crystal & space group & system & theory & defect formation energy [eV] \\
\hline
Hf$_{3}$MoC$_{4}$ & R$\bar{3}$m & neutral C vacancy (V$_{\mathrm{C}}$) (next to 6 Hf), 32-atom cell, from the pure elements & DFT (PBEsol) & 1.43 \\
YFe$_{4}$Al$_{8}$ & I4/mmm & neutral Fe-on-Al antisite defect (Fe$_{\mathrm{Al}}$) (14-fold site), 26-atom cell, from the pure elements & MACE-MPA-0 (machine-learned potential) & 0.83 \\